We ran r²SCAN on a Ga atom (neighbours O at 1.82, 1.83 and 1.84 Å; H at 1.67 Å; nearest metal Ga at 3.18 Å; 1.67 Å from the defect) at an O vacancy holding one H (charge +1; as H on metal; the missing O was bonded to 2 In and 1 Ga; nearest metals Ga at 1.9 Å, In at 2.1 Å, In at 2.5 Å, Ga at 3.3 Å and In at 3.7 Å) in low-density a-InGaZnO4 (ρ = 4.75 g/cm³) (remark: not checked against measurements; a learned potential made the glass; without the cell's charged background, about 0.2 eV higher per unit of positive charge; with the core hole its sign may differ) and found that its initial-state gallium 1s core-electron binding energy minus its mean value in the film without defects is 0.66 eV and its change in the atom's initial-state Ga 1s binding energy on introducing the defect is 0.82 eV.
When the reaction [C4H10O2Si]H* + HfCl4 → [C4H10O2Si]HfCl3* + HCl at a full inhibitor layer of butyltrihydroxysilane (bound by Si(nBu)(OH)3 + H* → SiC4H11O2* + H2O; 2.8 per nm²), less one molecule per cell, on amorphous SiO2 with 4.1 OH per nm² (1.45 nm² cell) is calculated with rev-vdW-DF2//r²SCAN+rVV10 (remark: not checked against measurements; one patch of a glass that a learned potential made; the slab has a lower form), the ΔE_TS (vs. separated reactants) is -0.75 eV, the transition-state energy relative to the adsorbed state is 0.64 eV, the ΔE_rxn (separated reactants → adsorbed products) is -0.83 eV and the ΔE_rxn (separated reactants → separated products) is -0.55 eV.